First-principles data

[r2SCAN molecular dynamics] Si0.5Ge0.5(100)-(2×1) fully H-terminated on the dimers, with 1.6 Cl per nm² on former H sites, recoil ejection of SiCl from the surface, kick along the outward normal to the group SiCl as a whole, which has 3 Si-Ge bonds to the surface and whose Si lies 1.94 Å below the highest atom, 1.22 nm² cell at 0 K, one trajectory after a recoil of 8.05 eV: maximum magnitude of the restoring force acting on the outgoing SiCl = 4.18 eV/Å, distance risen by the SiCl when the restoring force peaks = 1.00 Å, SiCl exit angle relative to the normal as it clears the surface = 47 deg, lateral kinetic energy of SiCl as it clears the surface = 0.40 eV, rovibrational kinetic energy of SiCl as it clears the surface = 0.03 eV, E_kin of the slab at the instant the ejected SiCl clears the surface = 0.62 eV